Computed values

Formula; Space group; System; Method; Remark; Result
BaAg2SiTe3S; Cm; electrons; r2SCAN + spin-orbit coupling; The undoped crystal's own electrons and holes change the coefficient by 10 μV/K or more up to 10¹⁸ per cm³ at 900 K, and the second set's often at heavier doping and lower temperature too. Those values hang on the gap, and on giving electrons and holes the same relaxation time. r2SCAN usually makes a gap too narrow. HSE06 gives these bands a gap of 1.28 eV; "largest ratio of power factor to scattering time at 300 K with a thermopower of at least 100 μV/K in magnitude 3.9 ×10¹⁰ W/(m K² s); largest ratio of power factor to scattering time at 600 K with a thermopower of at least 100 μV/K in magnitude 16 ×10¹⁰ W/(m K² s)"
CaLu2O4; Cmcm; -; HSE06 hybrid DFT; -; "ε_∞ 3.71; refractive index 1.93; birefringence 0.082; reflectivity below the band gap 0.100; optical polarizability 10.6 Å³ per formula unit"